Relaxed structures from a DFT study of an ordered monolayer of the phosphonic acid C11H25O3P (R-PO(OH)2 → RPO3H* + H*, R = undecyl, H* on a surface anion) on bare GaN(10-10)

They can include metastable forms, forms that only their symmetry keeps from distorting, and reference structures, such as a clean host or a free molecule. Many lattices were held, and may come from another functional. Learned potentials proposed many of the starting structures, and made any amorphous part.

A slab (22 C, 24 Ga, 50 H, 24 N, 6 O and 2 P atoms), relaxed in rev-vdW-DF2 with the first 24 atoms held:
128
Lattice="-8.053 1.5158 0 -0.3234 -6.0632 0 0 0 48" pbc="T T F"
N -2.652 -5.104 1
N -7.912 -2.072 1
N -5.12 -0.557 1
Ga -7.057 -3.647 1.248
Ga -4.265 -2.131 1.248
Ga -1.473 -0.616 1.248
Ga -1.551 -3.802 1.797
Ga -6.812 -0.77 1.797
Ga -4.02 0.746 1.797
N -5.271 -3.609 1.881
N -2.479 -2.093 1.881
N -7.74 0.939 1.881
N -1.259 -4.341 3.729
N -6.519 -1.309 3.729
N -3.727 0.207 3.729
Ga -0.334 -6.043 3.779
Ga -5.595 -3.012 3.779
Ga -2.803 -1.496 3.779
Ga -2.953 -4.549 4.622
N -6.677 -4.348 4.649
N -3.885 -2.832 4.649
Ga -8.214 -1.517 4.622
N -1.093 -1.316 4.649
Ga -5.422 -0.001 4.622
N -2.661 -5.098 6.486
Ga -6.985 -3.784 6.509
Ga -4.191 -2.262 6.514
N -7.911 -2.065 6.487
Ga -1.404 -0.748 6.51
N -5.122 -0.547 6.502
Ga -4.347 -5.3 7.438
Ga -1.563 -3.782 7.402
N -5.283 -3.584 7.434
Ga -6.819 -0.758 7.432
N -7.755 0.958 7.434
N -2.494 -2.058 7.456
N -1.269 -4.35 9.227
Ga -0.338 -6.055 9.277
Ga -5.604 -3.023 9.278
Ga -2.801 -1.483 9.313
N -6.518 -1.313 9.293
N -3.712 0.224 9.31
N -6.675 -4.381 10.139
Ga -2.952 -4.501 10.196
Ga -0.167 -3.066 10.183
N -3.902 -2.821 10.162
N -1.076 -1.347 10.195
Ga -5.411 -0.011 10.242
H -6.759 -4.071 11.127
H -4.106 -2.578 11.149
H -1.128 -1.027 11.185
O -8.046 -2.333 11.859
O -5.057 -0.683 11.946
O -2.45 -4.621 11.973
O -5.291 -4.301 12.641
P -1.049 -4.697 12.664
O -0.317 -0.093 12.778
P -5.122 0.357 13.156
H -7.25 0.652 13.512
H -2.928 -0.282 13.811
H -1.302 -2.758 13.94
O -6.483 0.113 13.927
C -1.209 -3.822 14.225
C -3.876 -0.153 14.362
H -7.133 -2.617 14.571
H -4.247 -2.287 14.592
H -2.157 -4.12 14.702
H -4.072 -5.328 15.011
C -8.065 -2.541 15.16
C -4.177 -1.384 15.229
H -0.083 -0.113 15.406
H -5.163 -1.265 15.711
H -7.937 -1.65 15.8
H -2.103 -1.647 15.814
C -8.245 -3.779 16.035
H -6.139 -4.193 16.247
C -3.094 -1.561 16.301
H -3.406 -3.683 16.625
H -1.081 -5.158 16.683
C -7.024 -4.065 16.9
H -3.042 -0.638 16.913
H -7.014 -0.125 17.135
C -3.305 -2.759 17.229
H -6.811 -3.183 17.538
H -1.208 -3.023 17.69
H -4.267 -2.648 17.766
C -6.87 0.763 17.781
H -4.764 0.4 18.122
C -2.167 -2.939 18.236
H -7.798 0.861 18.378
H -2.472 -5.062 18.534
C -5.689 0.526 18.718
H -2.077 -2.023 18.853
H -6.017 -1.591 19.026
C -2.332 -4.152 19.152
H -5.851 -4.63 19.335
H -8.27 -2.941 19.499
C -5.872 -0.678 19.638
H -3.262 -4.047 19.744
H -3.766 -0.999 20.001
C -1.146 -4.365 20.095
H -6.806 -0.556 20.222
H -1.073 -0.433 20.367
C -4.697 -0.885 20.59
H -1.012 -3.462 20.723
H -5.002 -3.001 20.915
C -1.296 -5.59 20.997
H -4.556 0.033 21.196
H -7.237 -4.33 21.401
C -4.856 -2.085 21.521
H -2.241 -5.513 21.567
H -2.742 -2.381 21.845
C -8.186 -4.265 21.97
H -5.78 -1.971 22.121
H -8.103 -0.335 22.214
C -3.66 -2.28 22.453
H -8.093 -3.364 22.61
H -3.937 -4.416 22.788
C -8.006 0.56 22.857
H -3.521 -1.365 23.06
H -5.88 0.3 23.272
C -3.804 -3.491 23.373
H -0.898 -0.888 23.427
C -6.833 0.374 23.82
H -2.917 -3.625 24.014
H -4.684 -3.388 24.03
H -6.945 -0.54 24.425
H -6.75 1.229 24.512

A slab (22 C, 24 Ga, 50 H, 24 N, 6 O and 2 P atoms), relaxed in rev-vdW-DF2 with the first 24 atoms held:
128
Lattice="8.3763 4.5474 0 -2.4687 4.5474 0 0 0 48" pbc="T T F"
N 0.464 2.475 1
N 3.256 3.991 1
N 6.048 5.507 1
Ga 1.319 0.9 1.248
Ga 4.111 2.416 1.248
Ga 6.903 3.932 1.248
Ga -1.228 2.262 1.797
Ga 1.564 3.777 1.797
Ga 4.356 5.293 1.797
N -2.155 3.97 1.881
N 0.637 5.486 1.881
N 3.429 7.002 1.881
N -0.935 1.723 3.729
N 1.857 3.239 3.729
N 4.649 4.754 3.729
Ga -0.011 0.02 3.779
Ga 2.781 1.536 3.779
Ga 5.573 3.052 3.779
Ga 0.163 3.03 4.622
Ga 2.955 4.546 4.622
N -0.769 4.747 4.649
Ga 5.747 6.062 4.622
N 2.023 6.263 4.649
N 4.815 7.778 4.649
Ga 1.385 0.761 6.508
Ga 4.191 2.284 6.507
N 0.451 2.474 6.485
Ga 6.976 3.797 6.517
N 3.264 4 6.489
N 6.046 5.516 6.505
Ga -1.233 2.28 7.443
Ga 1.556 3.786 7.397
Ga 4.35 5.307 7.44
N 0.628 5.504 7.405
N 3.417 7.028 7.454
N 6.202 8.544 7.456
Ga 2.786 1.517 9.246
N 1.861 3.218 9.224
Ga -0.012 0.024 9.31
N -0.927 1.731 9.311
Ga 5.572 3.044 9.307
N 4.652 4.752 9.31
N -0.762 4.727 10.132
N 2.031 6.233 10.142
Ga 0.191 3.05 10.212
Ga 2.932 4.525 10.187
Ga 5.751 6.067 10.224
N 4.82 7.765 10.197
H -0.735 5.076 11.125
H 1.781 6.432 11.132
H 4.631 8.04 11.177
O 2.993 3.925 11.928
O 6.228 5.494 11.932
O 0.618 2.897 12.02
O 0.197 5.981 12.359
P 2.091 2.811 12.594
O 4.266 6.692 13.106
P 5.499 5.847 13.286
H 5.762 3.662 13.646
H -1.297 3.007 13.749
O 5.224 4.436 13.982
H 2.417 5.33 14.065
C 2.093 3.211 14.348
C 6.704 6.692 14.331
H 7.567 6.017 14.483
H 3.105 2.894 14.651
H 0.81 4.934 14.672
H 1.384 2.525 14.847
C 1.876 4.67 14.762
H 5.137 7.661 15.47
H -1.076 4.399 15.708
C 6.103 7.158 15.665
H 2.686 7.04 15.938
H 3.462 4.643 16.218
C 2.389 4.911 16.185
H 5.872 6.284 16.303
C -1.354 3.583 16.404
H 3.611 2.061 16.687
H -0.405 3.079 16.675
C 2.218 6.35 16.667
H 1.879 4.224 16.892
H 7.867 4.62 17.379
H 1.56 1.511 17.506
C -1.99 4.195 17.65
H 5.521 4.195 17.855
H 3.895 6.373 18.036
C 2.812 6.6 18.053
C 1.336 0.747 18.278
H 6.181 7.951 18.399
C 5.064 3.476 18.565
H 3.981 3.702 18.566
H -0.153 4.878 18.583
H 2.366 5.885 18.775
H -0.322 1.812 19.163
H 1.689 3.326 19.261
C 0.672 1.428 19.472
H 5.816 5.861 19.81
C 5.63 3.711 19.964
H 4.249 8.056 19.962
C 1.49 2.58 20.056
H 0.473 0.679 20.264
H 2.483 2.207 20.377
C 5.373 5.118 20.503
H 4.284 5.316 20.501
H 5.187 2.97 20.66
H -0.201 3.625 20.9
H 1.755 5.192 21.049
C 0.792 3.263 21.231
H 6.108 7.496 21.74
C 1.575 4.429 21.831
H 7.016 5.154 21.916
C 5.926 5.351 21.909
H 0.592 2.512 22.021
H 2.577 4.078 22.149
C 5.661 6.761 22.436
H 4.574 6.955 22.423
H 5.482 4.613 22.607
H -0.135 5.425 22.7
H 4.284 2.489 22.871
C 0.866 5.078 23.02
C 1.649 6.245 23.621
H 0.686 4.311 23.796
C 6.206 6.989 23.844
H -1.083 2.261 23.883
H 2.64 5.915 23.977
H 6.026 8.021 24.188
H 3.587 2.15 24.473
H 5.731 6.306 24.568

A slab (22 C, 24 Ga, 50 H, 24 N, 6 O and 2 P atoms), relaxed in rev-vdW-DF2 with the first 24 atoms held:
128
Lattice="8.3763 4.5474 0 -2.4687 4.5474 0 0 0 48" pbc="T T F"
N 0.464 2.475 1
N 3.256 3.991 1
N 6.048 5.507 1
Ga 1.319 0.9 1.248
Ga 4.111 2.416 1.248
Ga 6.903 3.932 1.248
Ga -1.228 2.262 1.797
Ga 1.564 3.777 1.797
Ga 4.356 5.293 1.797
N -2.155 3.97 1.881
N 0.637 5.486 1.881
N 3.429 7.002 1.881
N -0.935 1.723 3.729
N 1.857 3.239 3.729
N 4.649 4.754 3.729
Ga -0.011 0.02 3.779
Ga 2.781 1.536 3.779
Ga 5.573 3.052 3.779
Ga 0.163 3.03 4.622
Ga 2.955 4.546 4.622
N -0.769 4.747 4.649
Ga 5.747 6.062 4.622
N 2.023 6.263 4.649
N 4.815 7.778 4.649
Ga 1.392 0.765 6.518
Ga 4.18 2.279 6.507
N 0.462 2.485 6.505
Ga 6.98 3.799 6.508
N 3.247 3.992 6.489
N 6.048 5.513 6.483
Ga 1.561 3.795 7.442
Ga 4.351 5.303 7.405
N 0.625 5.514 7.449
Ga 7.133 6.824 7.426
N 3.417 7.02 7.421
N 6.203 8.545 7.448
N 4.657 4.74 9.241
Ga 2.787 1.531 9.304
Ga 5.579 3.034 9.263
N 1.872 3.243 9.314
Ga 8.36 4.57 9.305
N 7.425 6.264 9.281
Ga 0.153 3.031 10.188
Ga 2.982 4.558 10.218
N -0.77 4.736 10.154
Ga 5.727 6.049 10.192
N 2.036 6.243 10.164
N 4.823 7.758 10.156
H 4.559 7.946 11.149
H -0.825 5 11.167
H 1.977 6.545 11.158
O 0.319 2.349 11.907
O 3.489 4.266 11.982
O 5.748 5.552 12.002
O 3.207 7.599 12.507
P 4.914 4.343 12.649
O 0.105 4.752 12.796
P 0.079 3.296 13.153
H 6.569 6.707 13.162
O -1.346 2.833 13.734
H 2.245 2.728 13.775
C 4.653 4.872 14.348
H 4.315 5.92 14.284
C 1.333 2.89 14.377
H 6.81 4.544 14.584
H 0.888 0.791 14.714
H 3.809 4.286 14.748
H 1.488 3.813 14.962
C 5.917 4.689 15.219
C 1.114 1.694 15.305
H 0.755 5.849 15.437
H 3.102 7.136 15.629
H 6.104 5.615 15.787
H 0.247 1.876 15.966
C 2.38 1.476 16.135
C 5.815 3.511 16.188
H 5.469 7.682 16.27
H -0.406 3.935 16.627
H 2.627 2.412 16.673
H 4.969 3.677 16.885
C 4.638 7.866 16.98
C -0.158 4.881 17.145
H 1.979 4.553 17.194
H 7.362 4.267 17.492
H 4.331 5.786 17.514
C 1.154 4.73 17.914
H -0.987 5.06 17.858
H 6.721 6.403 18.05
C 4.586 6.741 18.012
H 1.399 5.691 18.406
H 0.898 2.654 18.477
H 3.764 6.933 18.731
C 5.903 6.591 18.773
H 3.289 3.287 18.952
C 1.151 3.618 18.959
H 6.154 7.555 19.257
H 5.652 4.518 19.355
C 2.487 3.49 19.69
H 0.344 3.806 19.695
H -0.336 0.627 19.823
C 5.901 5.486 19.829
H 2.748 4.463 20.149
H 2.22 1.435 20.308
C 7.238 5.373 20.561
H 5.093 5.678 20.563
H 2.159 6.576 20.732
C 2.497 2.405 20.764
H -0.888 1.804 21.015
H 4.565 7.858 21.196
C 3.842 2.268 21.476
H 1.708 2.621 21.51
H -1.431 4.02 21.609
C 7.273 4.295 21.643
H 4.129 3.245 21.91
H 1.093 4.778 22.144
C -2.222 4.218 22.358
H 6.475 4.489 22.386
H 3.53 5.395 22.558
C 1.378 5.755 22.577
H 0.484 0.662 22.787
H 5.973 6.704 23.052
C 2.73 5.636 23.279
H 0.594 5.999 23.318
C 6.205 7.704 23.455
H 3.007 6.584 23.768
H -1.175 3.107 23.924
H 2.725 4.847 24.048
H 5.47 7.919 24.247

A slab (11 C, 16 Ga, 25 H, 16 N, 3 O and 1 P atoms), relaxed in rev-vdW-DF2 with the first 16 atoms held:
72
Lattice="5.5842 3.0316 0 -2.4687 4.5474 0 0 0 48" pbc="T T F"
N 0.464 2.475 1
N 3.256 3.991 1
Ga 1.319 0.9 1.248
Ga 4.111 2.416 1.248
Ga -1.228 2.262 1.797
Ga 1.564 3.777 1.797
N -2.155 3.97 1.881
N 0.637 5.486 1.881
N -0.935 1.723 3.729
N 1.857 3.239 3.729
Ga -0.011 0.02 3.779
Ga 2.781 1.536 3.779
Ga 0.163 3.03 4.622
Ga 2.955 4.546 4.622
N -0.769 4.747 4.649
N 2.023 6.263 4.649
Ga 1.384 0.761 6.511
Ga 4.192 2.285 6.511
N 0.45 2.474 6.492
N 3.265 4.003 6.492
Ga 1.558 3.789 7.396
N 0.626 5.505 7.413
Ga -1.235 2.278 7.451
N -2.171 3.999 7.469
N 1.864 3.226 9.224
Ga -0.01 0.021 9.331
Ga 2.788 1.524 9.251
N -0.935 1.726 9.332
Ga 0.194 3.045 10.206
Ga 2.926 4.531 10.199
N -0.75 4.734 10.166
N 2.022 6.241 10.163
H -0.766 5.062 11.155
H 1.756 6.426 11.155
O 0.659 2.713 11.962
O 2.94 3.973 11.959
P 2.09 2.821 12.637
O 0.348 6.048 12.552
H 0.974 4.203 14.164
C 1.747 3.425 14.298
H 4.585 2.704 14.428
H 3.36 4.853 14.475
H 1.298 2.581 14.85
C 2.953 4.001 15.048
C 4.079 3.014 15.362
H 3.657 2.087 15.799
H -1.233 3.975 15.752
H -0.128 1.55 15.906
H 2.579 4.423 15.999
C 5.089 3.628 16.33
C -1.774 4.253 16.678
H 3.443 6.335 17.113
H 2.082 1.285 17.196
H 0.887 3.64 17.235
H 4.566 3.909 17.266
C -0.808 4.918 17.658
C 0.331 4.01 18.117
H 1.098 0.721 18.546
H -0.09 3.109 18.604
H 1.738 5.587 18.573
H 2.958 3.364 18.705
C 1.299 4.702 19.076
C 2.423 3.795 19.574
H 0.736 5.098 19.943
H 3.844 5.381 19.93
H 1.989 2.933 20.116
H 5.109 3.179 20.089
C 3.427 4.514 20.476
C 4.564 3.609 20.946
H 2.898 4.934 21.35
H 4.179 2.766 21.543
H -0.292 1.124 21.566

A slab (11 C, 16 Ga, 25 H, 16 N, 3 O and 1 P atoms), relaxed in rev-vdW-DF2 with the first 16 atoms held:
72
Lattice="5.5842 3.0316 0 -2.4687 4.5474 0 0 0 48" pbc="T T F"
N 0.464 2.475 1
N 3.256 3.991 1
Ga 1.319 0.9 1.248
Ga 4.111 2.416 1.248
Ga -1.228 2.262 1.797
Ga 1.564 3.777 1.797
N -2.155 3.97 1.881
N 0.637 5.486 1.881
N -0.935 1.723 3.729
N 1.857 3.239 3.729
Ga -0.011 0.02 3.779
Ga 2.781 1.536 3.779
Ga 0.163 3.03 4.622
Ga 2.955 4.546 4.622
N -0.769 4.747 4.649
N 2.023 6.263 4.649
Ga 1.4 0.769 6.511
Ga 4.176 2.277 6.512
N 0.473 2.487 6.489
N 3.241 3.99 6.492
Ga -1.232 2.274 7.394
N -2.165 3.989 7.414
Ga 1.554 3.792 7.451
N 0.621 5.514 7.469
N -0.923 1.713 9.22
Ga -0.003 0.009 9.253
Ga 2.78 1.535 9.332
N 1.852 3.238 9.33
Ga 0.134 3.011 10.213
Ga 2.985 4.561 10.186
N -0.77 4.723 10.172
N 2.042 6.251 10.163
H -1.033 4.919 11.162
H 2.024 6.57 11.155
O 3.461 4.214 11.928
O 0.158 2.437 11.971
P 4.871 4.327 12.645
O 3.128 7.552 12.587
H -1.408 2.975 14.105
H 2.487 4.046 14.212
C 4.455 4.953 14.282
H -0.217 1.905 14.903
C 3.298 4.192 14.947
H 1.845 6.82 14.876
H 2.05 1.523 15.076
C 3.685 2.851 15.576
H 2.882 4.842 15.734
C 2.459 2.02 15.978
H 1.66 2.695 16.345
H 4.311 3.044 16.469
H -1.179 4.043 16.469
H 1.134 4.897 16.751
C 0.279 5.525 17.057
C -0.907 4.618 17.375
H 0.675 0.689 17.62
H 3.643 5.104 17.859
H 0.604 6.042 17.98
H 0.304 3.094 18.323
C -0.63 3.653 18.529
C 3.82 5.694 18.78
H 2.88 6.249 18.965
H 2.737 3.21 19.219
H -0.436 4.234 19.453
H -0.568 1.142 19.752
C 4.079 4.736 19.942
C 2.933 3.748 20.165
H 2.007 4.31 20.386
H 4.255 5.315 20.87
H 1.648 6.705 21.077
C 3.204 2.742 21.282
H 2.37 2.032 21.399
H 3.349 3.252 22.248

A slab (11 C, 16 Ga, 25 H, 16 N, 3 O and 1 P atoms), relaxed in rev-vdW-DF2 with the first 16 atoms held:
72
Lattice="0.3234 6.0632 0 -5.2608 3.0316 0 0 0 48" pbc="T T F"
N -4.797 5.507 1
N -2.005 7.022 1
Ga -3.942 3.932 1.248
Ga -1.15 5.448 1.248
Ga -1.228 2.262 1.797
Ga -3.697 6.809 1.797
N -2.155 3.97 1.881
N -4.624 8.518 1.881
N -0.935 1.723 3.729
N -3.404 6.27 3.729
Ga -0.011 0.02 3.779
Ga -2.48 4.567 3.779
N -3.561 3.231 4.649
N -0.769 4.747 4.649
Ga -5.098 6.062 4.622
Ga -2.306 7.578 4.622
Ga -3.867 3.797 6.511
Ga -1.079 5.312 6.511
N -4.796 5.514 6.49
N -2.013 7.026 6.493
Ga -1.238 2.283 7.408
Ga -3.702 6.814 7.44
N -4.632 8.531 7.426
N -2.174 4.003 7.455
N -0.927 1.714 9.231
Ga -0.005 0.008 9.262
Ga -2.48 4.564 9.319
N -3.406 6.265 9.324
Ga -2.606 1.522 10.195
Ga 0.14 3.016 10.211
N -3.558 3.207 10.162
N -0.754 4.732 10.163
H -3.811 3.394 11.156
H -0.787 5.047 11.155
O -1.805 7.24 11.942
O 0.12 2.467 11.98
O -5.216 3.01 12.549
P -0.705 1.282 12.631
H -2.341 3.446 13.515
C -1.11 1.829 14.295
H -0.827 3.982 14.266
C -1.659 3.262 14.366
H -1.867 1.109 14.65
H -0.219 1.705 14.933
H -3.308 5.365 15.004
H -3.358 2.879 15.633
C -2.438 3.493 15.663
C -2.808 4.954 15.904
H -1.881 5.545 16.033
H -1.849 3.122 16.526
H -4.621 7.004 16.489
H -4.617 4.535 17.02
C -3.702 5.15 17.129
C -4.096 6.604 17.381
H -3.181 7.218 17.491
H -3.183 4.752 18.024
H -0.58 5.642 18.015
H -0.647 3.162 18.492
C -4.979 6.784 18.616
C -0.079 5.209 18.903
H -4.734 2.764 19.042
H -4.465 6.354 19.497
H -1.891 7.232 19.461
H -1.892 4.775 20.008
C -0.978 5.392 20.127
C -1.379 6.848 20.364
H -0.788 1.398 20.475
H -0.462 5.001 21.025
H -3.2 6.445 21.498
C -2.276 7.041 21.586
H -2.891 2.032 21.712
H -1.764 6.721 22.508

A slab (22 C, 40 Ga, 50 H, 40 N, 6 O and 2 P atoms), relaxed in rev-vdW-DF2 with the first 40 atoms held:
160
Lattice="-13.6372 -1.5158 0 -0.3234 -6.0632 0 0 0 48" pbc="T T F"
N -5.444 -6.62 1
N -13.497 -5.104 1
N -2.652 -5.104 1
N -10.705 -3.588 1
N -7.912 -2.072 1
Ga -12.642 -6.679 1.248
Ga -9.85 -5.163 1.248
Ga -7.057 -3.647 1.248
Ga -4.265 -2.131 1.248
Ga -1.473 -0.616 1.248
Ga -4.343 -5.317 1.797
Ga -12.396 -3.802 1.797
Ga -1.551 -3.802 1.797
Ga -9.604 -2.286 1.797
Ga -6.812 -0.77 1.797
N -10.855 -6.64 1.881
N -8.063 -5.125 1.881
N -5.271 -3.609 1.881
N -13.324 -2.093 1.881
N -2.479 -2.093 1.881
N -4.051 -5.856 3.729
N -12.104 -4.341 3.729
N -1.259 -4.341 3.729
N -9.312 -2.825 3.729
N -6.519 -1.309 3.729
Ga -11.179 -6.043 3.779
Ga -0.334 -6.043 3.779
Ga -8.387 -4.527 3.779
Ga -5.595 -3.012 3.779
Ga -2.803 -1.496 3.779
N -12.261 -7.38 4.649
Ga -5.745 -6.065 4.622
N -9.469 -5.864 4.649
Ga -2.953 -4.549 4.622
N -6.677 -4.348 4.649
Ga -11.006 -3.033 4.622
Ga -0.161 -3.033 4.622
N -3.885 -2.832 4.649
Ga -8.214 -1.517 4.622
N -1.093 -1.316 4.649
Ga -12.559 -6.816 6.513
N -5.444 -6.623 6.485
Ga -9.777 -5.302 6.514
N -13.496 -5.104 6.486
N -2.658 -5.094 6.505
Ga -6.989 -3.778 6.512
N -10.697 -3.58 6.49
Ga -4.187 -2.278 6.526
N -7.929 -2.068 6.493
Ga -1.402 -0.746 6.511
Ga -7.147 -6.818 7.407
Ga -4.372 -5.306 7.415
N -8.084 -5.095 7.441
Ga -12.396 -3.785 7.398
Ga -1.554 -3.771 7.406
N -5.298 -3.593 7.434
N -13.334 -2.068 7.433
N -2.477 -2.055 7.446
N -10.864 -6.623 7.457
Ga -9.61 -2.279 7.454
N -12.098 -4.34 9.223
N -6.522 -1.302 9.227
Ga -11.176 -6.041 9.305
N -4.059 -5.883 9.309
Ga -8.378 -4.546 9.297
N -1.239 -4.371 9.294
Ga -5.571 -2.992 9.319
N -9.315 -2.84 9.341
Ga -13.633 -1.531 9.283
Ga -2.822 -1.529 9.343
Ga -3.03 -4.425 9.963
Ga -5.77 -6.078 10.21
N -9.462 -5.892 10.191
Ga -13.778 -4.557 10.17
N -6.669 -4.355 10.164
Ga -11.023 -3.06 10.235
N -3.887 -2.837 10.159
Ga -8.181 -1.526 10.22
N -11.926 -1.336 10.182
N -1.079 -1.34 10.179
H -6.854 -4.088 11.149
H -12.469 -7.125 11.157
H -9.547 -5.587 11.18
H -1.101 -1.09 11.186
O -13.261 -5.062 11.88
O -7.548 -1.991 11.912
O -5.715 -6.65 11.968
O -11.024 -3.799 11.953
H -4.981 -3.19 12.341
P -12.436 -3.951 12.685
O -13.181 -2.647 12.745
P -6.774 -0.843 12.714
O -7.933 -5.663 12.827
H -3.592 -5.159 12.75
H -11.587 -6.664 13.32
H -2.72 -3.709 13.324
C -4.894 -3.548 13.38
C -3.6 -4.355 13.522
H -5.761 -4.207 13.578
H -10.191 -5.723 13.894
H -4.131 -1.64 14.038
C -11.225 -6.02 14.143
C -12.109 -4.771 14.249
H -2.121 -0.731 14.177
C -4.944 -2.335 14.307
C -6.284 -1.59 14.285
H -9.948 -2.49 14.519
H -13.107 -5.031 14.643
H -7.104 -2.268 14.573
H -1.364 -5.59 14.861
C -3.466 -5.022 14.894
H -11.673 -4.03 14.939
C -2.355 -6.062 15.004
H -6.271 -0.759 15.01
H -4.434 -5.505 15.137
H -8.865 -1.366 15.336
C -11.243 -6.845 15.434
H -4.764 -2.647 15.352
C -9.846 -1.865 15.429
H -12.246 -7.297 15.564
H -1.254 -2.574 15.58
H -8.829 -4.401 15.673
H -3.312 -4.249 15.671
H -11.086 -6.181 16.305
H -13.692 -3.012 16.305
C -2.081 -0.741 16.341
C -1.081 -1.89 16.434
H -7.742 -3.28 16.493
H -3.103 -1.14 16.491
C -8.712 -3.805 16.599
H -7.623 -6.294 16.69
C -9.827 -2.76 16.67
H -10.807 -3.265 16.79
H -0.328 -4.499 16.915
H -2.233 -6.09 17.17
H -6.519 -5.165 17.484
H -5.925 -2.129 17.525
C -7.459 -5.735 17.63
H -9.699 -2.135 17.575
H -12.777 -4.95 17.669
C -1.164 -2.686 17.737
C -13.799 -5.356 17.788
C -8.615 -4.749 17.799
H -9.565 -5.305 17.919
H -2.191 -3.086 17.858
H -4.841 -1.023 18.374
C -5.763 -1.622 18.496
H -0.994 -2.01 18.598
H -8.482 -4.162 18.729
C -7.261 -6.74 18.764
H -7.863 -1.268 18.902
H -13.153 -7.014 19.059
C -13.875 -6.181 19.071
H -1.244 -5.097 19.207
H -4.695 -3.325 19.358
C -5.553 -2.672 19.587
H -7.092 -6.203 19.717
H -6.443 -3.314 19.697
H -13.659 -5.56 19.956
H -5.362 -2.198 20.563

A slab (22 C, 40 Ga, 50 H, 40 N, 6 O and 2 P atoms), relaxed in rev-vdW-DF2 with the first 40 atoms held:
160
Lattice="-13.6372 -1.5158 0 -0.3234 -6.0632 0 0 0 48" pbc="T T F"
N -5.444 -6.62 1
N -13.497 -5.104 1
N -2.652 -5.104 1
N -10.705 -3.588 1
N -7.912 -2.072 1
Ga -12.642 -6.679 1.248
Ga -9.85 -5.163 1.248
Ga -7.057 -3.647 1.248
Ga -4.265 -2.131 1.248
Ga -1.473 -0.616 1.248
Ga -4.343 -5.317 1.797
Ga -12.396 -3.802 1.797
Ga -1.551 -3.802 1.797
Ga -9.604 -2.286 1.797
Ga -6.812 -0.77 1.797
N -10.855 -6.64 1.881
N -8.063 -5.125 1.881
N -5.271 -3.609 1.881
N -13.324 -2.093 1.881
N -2.479 -2.093 1.881
N -4.051 -5.856 3.729
N -12.104 -4.341 3.729
N -1.259 -4.341 3.729
N -9.312 -2.825 3.729
N -6.519 -1.309 3.729
Ga -11.179 -6.043 3.779
Ga -0.334 -6.043 3.779
Ga -8.387 -4.527 3.779
Ga -5.595 -3.012 3.779
Ga -2.803 -1.496 3.779
N -12.261 -7.38 4.649
Ga -5.745 -6.065 4.622
N -9.469 -5.864 4.649
Ga -2.953 -4.549 4.622
N -6.677 -4.348 4.649
Ga -11.006 -3.033 4.622
Ga -0.161 -3.033 4.622
N -3.885 -2.832 4.649
Ga -8.214 -1.517 4.622
N -1.093 -1.316 4.649
Ga -12.565 -6.826 6.525
N -5.435 -6.611 6.492
Ga -9.779 -5.294 6.511
N -13.499 -5.108 6.484
N -2.67 -5.1 6.494
Ga -6.973 -3.785 6.513
N -10.712 -3.579 6.503
Ga -4.193 -2.271 6.514
N -7.91 -2.073 6.485
Ga -1.405 -0.745 6.512
Ga -7.134 -6.817 7.398
N -10.854 -6.604 7.448
N -8.072 -5.101 7.433
Ga -12.427 -3.791 7.409
Ga -1.566 -3.785 7.405
Ga -9.606 -2.255 7.399
N -13.351 -2.076 7.438
N -2.501 -2.062 7.446
Ga -4.349 -5.312 7.458
N -5.279 -3.591 7.46
N -1.263 -4.331 9.223
N -6.513 -1.31 9.223
Ga -13.947 -7.536 9.325
Ga -11.202 -6.08 9.347
Ga -8.373 -4.563 9.281
N -12.113 -4.37 9.299
Ga -5.59 -3.011 9.307
N -9.292 -2.856 9.285
Ga -2.796 -1.51 9.303
N -4.057 -5.868 9.351
Ga -11.086 -2.91 9.938
N -12.263 -7.389 10.173
Ga -5.768 -6.093 10.244
N -9.456 -5.887 10.178
Ga -2.915 -4.557 10.23
N -6.667 -4.367 10.186
Ga -0.186 -3.042 10.201
N -3.876 -2.859 10.204
Ga -8.197 -1.526 10.162
N -1.086 -1.32 10.168
H -9.482 -5.641 11.187
H -6.887 -4.083 11.158
H -3.99 -2.55 11.188
H -1.257 -1.038 11.15
O -13.734 -5.134 11.944
O -2.252 -5.043 11.9
O -7.697 -2.045 11.872
O -5.46 -0.79 11.954
P -1.435 -3.95 12.742
P -6.871 -0.948 12.693
O -7.933 -5.704 12.773
H -12.938 -7.396 12.939
O -2.263 -2.731 13.013
H -6.157 -3.727 13.311
H -0.334 -0.844 13.476
H -4.681 -2.795 13.691
C -13.281 -1.555 13.792
H -10.865 -3.04 13.908
C -5.684 -3.07 14.063
C -0.781 -4.849 14.156
C -6.529 -1.802 14.239
H -4.846 -5.664 14.368
H -12.165 -4.106 14.47
H -13.787 -5.634 14.695
H -7.521 -2.04 14.667
H -1.616 -5.101 14.825
C -11.553 -3.23 14.757
H -3.576 -4.574 14.894
H -6.039 -1.09 14.923
C -12.452 -2.016 14.99
H -9.239 -4.845 15.143
C -4.541 -5.011 15.208
H -12.144 -7.234 15.328
C -5.54 -3.866 15.363
H -3.431 -1.621 15.474
H -6.53 -4.255 15.672
H -13.129 -2.239 15.837
H -2.092 -0.558 15.849
H -10.614 -5.69 15.868
C -9.931 -4.829 16.007
C -10.744 -3.537 16.019
H -5.2 -3.195 16.176
H -10.066 -2.684 16.218
C -3.043 -0.946 16.26
C -4.337 -5.846 16.472
H -2.164 -3.553 16.495
H -7.81 -6.527 16.572
H -5.312 -6.236 16.825
H -0.823 -2.443 16.776
H -11.441 -3.569 16.882
C -1.729 -2.871 17.249
H -3.964 -5.193 17.286
C -9.15 -5.005 17.312
H -0.87 -5.489 17.401
H -8.397 -4.198 17.393
H -8.895 -1.099 17.43
C -8.458 -6.358 17.452
C -2.728 -1.748 17.522
H -13.12 -5.933 17.599
H -3.658 -2.176 17.941
H -6.101 -2.064 17.98
C -0.366 -4.826 18.127
H -9.839 -4.864 18.168
H -2.326 -1.07 18.301
C -1.314 -3.678 18.479
C -7.619 -6.489 18.723
H -6.818 -5.723 18.713
C -6.672 -1.812 18.893
H -2.216 -4.086 18.977
H -7.478 -2.566 18.962
H -12.558 -1.924 19.027
H -0.832 -3.009 19.217
C -13.545 -7.161 19.331
H -8.248 -6.26 19.606
H -0.769 -6.085 19.863
H -4.927 -1.199 20.049
H -12.994 -6.536 20.052
C -5.76 -1.919 20.114
H -5.325 -2.926 20.209
H -6.313 -1.704 21.042
